Simulation summary

A Zn atom (bonded to 4 O; 3.84 Å from the defect) at an O vacancy (charge 0; the missing O was bonded to 1 In, 1 Ga and 2 Zn; nearest metals In at 1.6 Å, Ga at 1.9 Å, Zn at 2.1 Å, Zn at 2.1 Å and Zn at 3.5 Å) in amorphous mixed oxide of indium, gallium and zinc in the atomic proportions 1:3:6 was studied in LAK on r2SCAN geometries (remark: such values missed their lab check; a learned potential made the glass), where its ⁶⁷Zn NMR quadrupolar coupling parameter C_Q equals 17.2 MHz. gaseous CoH(iPr-amd) (name: (N,N'-diisopropylacetamidinato)hydridocobalt) was studied in B2GP-PLYP-D3(BJ)//ωB97X-D3(BJ) (remark: not checked against measurements; the double hybrid and the other functionals disagree; spin-contaminated; an electronic state is unsure), where its EA (vertical) equals -0.35 eV. Within r²SCAN, an O atom (bonded to 1 Ga and 2 Zn; 3.71 Å from the defect) at an O vacancy (charge +2; the missing O was bonded to 3 In and 1 Ga; nearest metals In at 2.2 Å, In at 2.3 Å, Ga at 2.4 Å, In at 2.5 Å and In at 3.3 Å) in amorphous mixed oxide of indium, gallium and zinc in the atomic proportions 2:1:1 (remark: such values missed their lab check; a learned potential made the glass) is found to have an oxygen-17 quadrupolar coupling C_Q of 5.47 MHz and an EFG asymmetry parameter η of 0.47. Within LAK with a full core hole on r2SCAN geometries, an O atom (neighbours Ga at 1.84 Å (which has 4 O), Ga at 1.95 Å (4 O), Ga at 2.09 Å (4 O); 1.99 Å from the defect) at an O vacancy (charge +2; the missing O was bonded to 3 Ga; nearest metals Ga at 1.7 Å, Ga at 2.4 Å, Ga at 2.7 Å, Ga at 2.9 Å and Ga at 3.2 Å) in a-GaZnO (Ga:Zn = 5:1) (broadened by 1 eV, energy scale aligned to the experimental peak of ZnO) (remark: such values missed their lab check; a learned potential made the glass) is found to have a rising-edge energy at 0.25 Mb in the O K-edge absorption spectrum of 532.26 eV, an E_centroid (O K-edge XAS, 528–548 eV) of 538.28 eV, an oxygen K-edge absorption peak energy (1st of 4 peaks) of 533.3 eV, a photon energy of O K-edge absorption peak 2 of 4 of 534.8 eV, an O K-edge photoabsorption peak location (no. 3 of 4) of 537.3 eV and an O K-edge XANES peak energy (peak 4 of 4) of 540.9 eV. An O atom (bonded to 4 In; 3.26 Å from the defect) at an O vacancy (charge 0; the missing O was bonded to 4 In; nearest metals In at 2.0 Å, In at 2.2 Å, In at 2.5 Å, In at 2.5 Å and In at 3.4 Å) in amorphous In2O3 (a-In2O3) was studied in HSE06 on r2SCAN geometries (remark: such values missed their lab check; a learned potential made the glass; it may ionize in a larger cell), where its oxygen-17 quadrupolar coupling C_Q equals 2.26 MHz. AlSb (aluminum antimonide) (space group F-43m, No. 216) (tensile loading in the [100] direction, uniaxial stress state) was studied in GGA-PBEsol, where its σ_true (tension, ε = 15%) equals 9.48 GPa, its σ_true (tension, ε = 17.5%) equals 11.0 GPa, its σ_true (tension, ε = 20%) equals 12.3 GPa, its σ_true (tension, ε = 22.5%) equals 13.3 GPa, its σ_true (tension, ε = 25%) equals 14.0 GPa and its σ_true (tension, ε = 27.5%) equals 14.3 GPa. the gas-phase reaction cyclo[CH2CH2CHCHCHCHCHCH] → cyclo[CCCH2CH2CHCHCHCH] + H2 was studied in CCSD(T)//PBE0-D3(BJ) (remark: not checked against measurements), where its enthalpy change for the reaction at 298 K equals 133.4 kJ/mol. A complex of Ga on the Si site and a C monovacancy (GaSi–VC) in 4H-silicon carbide (minimum-energy configuration at every charge state) was studied in HSE (remark: not checked against measurements), where its lowest principal value of the elastic dipole tensor for q = -1, EF = E_VBM (positive = expansive) equals -7.3 eV, its median eigenvalue of Pij for q = -1 and EF = Ev (positive = lattice expansion) equals -3.3 eV and its P1 in the -1 charge state for EF = Ev (elastic dipole principal values ordered P1 ≥ P2 ≥ P3, positive for dilatation of the crystal) equals 16.7 eV. Within r²SCAN, As on O's site in monoclinic ZrO2 (space group P21/c) (threefold O site, charge +5, As relaxed off the site, like an interstitial beside a vacancy) is found to have a smallest eigenvalue of the on-site force-constant matrix of As of 16.1 eV/Å², a middle eigenvalue of the on-site force-constant matrix of As of 22.0 eV/Å² and an on-site IFC of As (stiffest axis) of 40.9 eV/Å². a lone Rh adatom on an Pd-doped Rh(111) surface (1/4 of top-layer sites substituted) was studied in transition-state theory on RPBE with PBEsol's prefactor (remark: not checked against measurements; functionals disagree on its spin; the added element's arrangement is assumed), where its site-to-site jump frequency per path along the easiest direction at 25 °C equals 11000 s⁻¹, its site-to-site jump frequency per path along the easiest direction at 100 °C equals 530000 s⁻¹, its site-to-site jump frequency per path along the easiest direction at 250 °C equals 4.3e+07 s⁻¹ and its site-to-site jump frequency per path along the easiest direction at 400 °C equals 4.9e+08 s⁻¹. Within r²SCAN, an H atom (neighbours Zn at 1.66 Å (which has 3 O), Zn at 1.76 Å (4 O), Zn at 2.22 Å (4 O); nearest O at 2.39 and 2.55 Å) at interstitial H (charge -1; as H on metal; nearest metals Zn at 1.7 Å, Zn at 1.8 Å, Zn at 2.2 Å, Zn at 2.7 Å and Zn at 2.7 Å) in a-InZnO (In:Zn = 1:5) (remark: such values missed their lab check, which had only other elements; a learned potential made the glass; usually not the lowest form at this charge) is found to have a ²H quadrupole coupling C_Q (eQV_zz/h) of 0.048 MHz and an EFG asymmetry parameter η of 0.62. the product complex of the gas-phase ligand exchange Rh(acac)(cod) + SiH2I2 → Rh(cod)I + SiH2IOC(CH3)(CHC(CH3)(O)) (singlet; acac: acetylacetonate, cod: 1,5-cyclooctadiene) was studied in r2SCAN-D4//ωB97X-D3(BJ) (remark: not checked against measurements), where its ΔH(298 K) relative to separated reactants equals -79.7 kJ/mol. Decohesion at a (100) layer of interstitial fluorine atoms in Cu (copper) (space group Fm-3m, No. 225) (Γ_F = 3.92 nm⁻² (1 per 4 primitive 2D cells), cell charge q = 0, cleaved between atomic planes spaced by 1.79 Å) was studied in PBEsol on rescaled r2SCAN geometries (remark: not checked against measurements), where its change in relaxed cleavage energy per fluorine atom (energy of segregation from the crystal to the cleaved surface, negative means embrittlement) equals -3.57 eV, its relative change in relaxed work of separation with respect to the pure crystal equals -61.9 % and its ideal work of separation to form two relaxed surfaces equals 1.389 J/m². Within TASK, La substituting for Si near the interface between Si4O5N2 and Si(001) (a-Si4O5N2 side, 1.5 Å from interface 2, local coordination 1 N + 3 O) (remark: one site in one model; the same calculation in HSE06 missed its lab check) is found to have a thermodynamic charge-state transition energy (0/-1) from the top of the silicon valence band of 0.29 eV. The reaction O-H* + Ni(EtCp)2 → O-Ni(EtCp)* + EtCpH (first ligand exchange) on hydroxylated (101) surface of α-cristobalite SiO2, 4.9 OH nm⁻², all single silanols (A = 1.63 nm² per surface cell) was studied in r2SCAN+rVV10 (remark: not checked against measurements), where its E_ads of the unreacted molecule (negative = bound) equals -0.84 eV, its net reaction energy including product desorption, from separated reactants to separated products equals 0.33 eV, its reaction energy from separated reactants to separated products, best site found equals 0.23 eV, its reaction energy from separated reactants to adsorbed products, before desorption equals -0.45 eV and its desorption energy of the gas-phase product equals 0.78 eV. ZrO2 in the monoclinic P21/c structure, Mg content 3.12% of cation sites, oxygen-vacancy content 1.56% compensating and 1.56% uncompensated, per oxygen site (zero external stress, random alloy modelled by one Zr31MgO62 SQS) was studied in DFT-LDA (remark: not checked against measurements), where its ⟨ε^S⟩, static relative permittivity equals 19.1, its average ion-clamped dielectric constant ε∞ equals 5.41, its smallest principal component of the clamped static dielectric tensor equals 15.9, its second-largest principal static permittivity at constant strain equals 19.9 and its highest principal static relative permittivity at constant strain equals 21.3. Within r2SCAN+rVV10, the reaction Sn(NH3)* + NH3(g) → Sn(NH3)2* at a top Sn atom (originally bonded to 6 F) on SnF4(001) slab (surface area of 1.65 nm² per cell) (remark: not checked against measurements) is found to have a ΔE_uptake of the ligand of -1.03 eV. Cl in an interstitial position (Cl_i) in Ti5Si3 (pentatitanium trisilicide) (space group P6_3/mcm, No. 193) (energetically favored site, chlorine surrounded by 6 Ti, supplied by HCl decomposition giving off H2) was studied in PBEsol on rescaled r2SCAN geometries (remark: not checked against measurements), where its heat of solution without zero-point correction equals -1.05 eV and its E_sol incl. r2SCAN ZPE equals -1.04 eV. Within GGA-PBEsol, HfO2 + 6.25 at.% Al + 6.25 at.% Ta (cation basis), orthorhombic Pbca, antipolar (coherent with the (001) plane of the polar phase at 0% biaxial strain, in its own most stable orientation, one SQS supercell (Hf28Al2Ta2O64)) (remark: not checked against measurements) is found to have a relative energy (polar Pca2_1 film = 0) of 6.9 meV per formula unit. the reaction Co(tmeda)(C2H4)Cl* → Co(tmeda)Cl* + C2H4* on Co(0001) (tmeda: tetramethylethylenediamine) was studied in r2SCAN+rVV10//rev-vdW-DF2 (remark: the same calculation in rev-vdW-DF2 missed its lab check; a bond is so stretched that an adsorbate may be little more than its pieces; its magnetic state may differ from rev-vdW-DF2's; only an estimate, as no saddle converged; the top lies below the separated reactants or products), where its activation barrier relative to the adsorbed reactant equals -0.12 eV. A surface Al atom (bonded to 3 Al, and to F and N of the adsorbate; 1.1 Å above the adsorbate-free surface's top heavy atom) beside reacted NF3 (split into N (on Al) and 3 × F (on Al)) on bare Al(111) (coverage 0.91 per nm²) was studied in r2SCAN ΔSCF on r2SCAN+rVV10 geometries (remark: its lab check passed, but had no case like this; other products may be lower), where its Al 2p3/2 binding energy (referenced to the Fermi level, calibrated to one measured line) equals 73.09 eV, its Al 2p3/2 core-level shift with respect to the substrate line equals 0.44 eV, its Al 2p3/2 core-level shift excluding final-state screening, relative to the same line of the substrate equals -0.12 eV and its final-state relaxation term in BE(Al 2p3/2) − BE(substrate Al 2p3/2) equals 0.56 eV. tetragonal P42/nmc HfO2 with Mg and Nb substituting 6.25% and 12.5% of the cations, respectively (zero external stress, random alloy modelled by one Hf26Nb4Mg2O64 SQS) was studied in HSE06 on r2SCAN+rVV10 geometries (remark: not checked against measurements; the tetragonal cell is distorted, and is tetragonal only on average), where its calculated bandgap energy (counting any defect levels) equals 4.44 eV. Within r²SCAN, C on Hf's site near the interface of monoclinic HfO2(001) on amorphous SiO2 (interface 2, 0.4 Å deep in monoclinic HfO2, 7 bonds to O) (remark: one site in one model; includes a wider rearrangement of the stack; the same calculation in HSE06 missed its lab check) is found to have an effective correlation energy U (negative for negative-U behavior), charge state 0 of 4.20 eV. Within rev-vdW-DF2//r2SCAN+rVV10, the etch step *InF2 + HF(g) → *InF2-F + H (on 1 As), where F is shared with Ga (HF splitting its H-F bond; once the site has reacted with 2 HF) on bare In0.5Ga0.5As(110) (1.46 nm² cell) (remark: not checked against measurements; the alloy is an ordered stand-in) is found to have a product energy with respect to the separated reactants of -0.60 eV.